| Formula | Symmetry | Theory | Remark | Calculated band gap [eV] |
|---|---|---|---|---|
| ν-NdBO3 | - | GW (G₀W₀@r²SCAN) | 4f levels left out | 7.89 |
| MgCdGe2P4 | I-4, tetragonal | GW (G₀W₀@r²SCAN) | - | 2.25 |
| Pt2VS6 | P-1, triclinic | hybrid DFT (HSE06) | - | 0.92 |
| VIr5 | Cmmm, orthorhombic | hybrid DFT (HSE06) | - | 0.00 |